| Formula | System | Theory | Remark | ΔE<sub>des</sub> for removal of both gas-phase products [eV] |
|---|---|---|---|---|
| amorphous Ta2O5 with 4.7 OH per nm² | etch step *Ta + *OH + HCl(g) + H2O(g) → *Ta-Cl + H2O(g) + H2O(g) (HCl turning OH into H2O, with H2O as the proton's relay), at a site with one Ta that starts bonded to O at 1.90, O at 1.90, O at 1.90, O at 2.04, O at 2.09 and O at 2.10 Å, 1.27 nm² cell | rev-vdW-DF2//r²SCAN+rVV10 | not checked against measurements; a better way to the gas may need less; one patch of a glass that a learned potential made; the surface is metastable, as it has a lower form | 1.76 |